CsCl-type RuTi / r2SCAN+D3(BJ)-ATM+SOC / electronic density of states near the Fermi level (within about 0.4 eV) 0.249 states/eV per atom
bcc Mo, Cd at a substitutional site, 1/32 substitution / r2SCAN (remark: doubtful) / electronic density of states near the Fermi level (within about 0.4 eV) 0.573 states/eV per atom
Ti₅Zr₂HfN₈ (#160), O dopant on a N site (site 6 of 8), doped with 4.17% oxygen / r2SCAN / electronic density of states near the Fermi level (within about 0.4 eV) 0.388 states/eV per atom
GaY₃N (#221), neutral missing Y atom, 40-site supercell / r2SCAN / electronic density of states near the Fermi level (within about 0.4 eV) 0.349 states/eV per atom
WTiMo2Se8 (Imm2), neutral Se vacancy (site 4 of 4), 24-atom cell / rVV10 / electronic density of states near the Fermi level (within about 0.4 eV) 0.240 states/eV per atom
Ti₇HfN₄ (#44), neutral missing N atom (site 3 of 3), 36-site supercell / LDA / electronic density of states near the Fermi level (within about 0.4 eV) 0.593 states/eV per atom
AlCo₂Si₂ (#164), Li dopant on an Al site, 1/6 substitution / r2SCAN+rVV10 / electronic density of states near the Fermi level (within about 0.4 eV) 0.400 states/eV per atom
Sr5Ir3O12 (P-62m) / HSE06 / electronic density of states near the Fermi level (within about 0.4 eV) 0.316 states/eV per atom
D022 Pd₃Ta, Mg dopant on a Pd site (site 1 of 2), 1/27 substitution / OFR2 / electronic density of states near the Fermi level (within about 0.4 eV) 0.425 states/eV per atom
Ag₂Au₃ (#139), neutral interstitial Ag, 25-site supercell / HSE06 / electronic density of states near the Fermi level (within about 0.4 eV) 0.211 states/eV per atom
Al₂PdPtZr₂ (#187) / MS1 / electronic density of states near the Fermi level (within about 0.4 eV) 0.597 states/eV per atom
Ag₂Ti₃ (#139) / LDA / electronic density of states near the Fermi level (within about 0.4 eV) 1.120 states/eV per atom
TiGe2 (P6222) / HISS / electronic density of states near the Fermi level (within about 0.4 eV) 0.315 states/eV per atom
PtZrSi₂ (#63), Ga dopant on a Si site (3-fold site), 1/36 substitution / SOGGA / electronic density of states near the Fermi level (within about 0.4 eV) 0.260 states/eV per atom
Ag₃AsO₄ (#218) / HSE06 / electronic density of states near the Fermi level (within about 0.4 eV) 0.003 states/eV per atom
Ga₅Co (#140), neutral B interstitial, 24-site supercell / PBEsol / electronic density of states near the Fermi level (within about 0.4 eV) 0.277 states/eV per atom
CoCuAl4 (P3m1) / r2SCAN / electronic density of states near the Fermi level (within about 0.4 eV) 0.398 states/eV per atom / spin polarization around the Fermi energy -22.19 % / largest local spin magnetic moment μ_spin 1.044 μB
AuSr₂ (#140) / LDA / electronic density of states near the Fermi level (within about 0.4 eV) 0.775 states/eV per atom
TaNi7As2 (I4/mmm), neutral Ta vacancy, 50-atom cell / HISS / electronic density of states near the Fermi level (within about 0.4 eV) 0.305 states/eV per atom
Ni5GaSe8 (I-4m2), neutral Se vacancy (next to 4 Ni), 28-atom cell / r2SCAN / electronic density of states near the Fermi level (within about 0.4 eV) 0.621 states/eV per atom
PdPtRuTa (#47), neutral antisite Ru on the Ta sublattice, 32-site supercell / HISS / electronic density of states near the Fermi level (within about 0.4 eV) 0.511 states/eV per atom
Ba2Pt6SnGe (C2/m), neutral H interstitial, 30-atom cell / BLYP / electronic density of states near the Fermi level (within about 0.4 eV) 0.345 states/eV per atom
AlAu₂Ti₅ (#139), neutral missing Au atom, 32-site supercell / r2SCAN / electronic density of states near the Fermi level (within about 0.4 eV) 1.052 states/eV per atom
AlInPd₂Ba (#67) / PBEsol / electronic density of states near the Fermi level (within about 0.4 eV) 0.530 states/eV per atom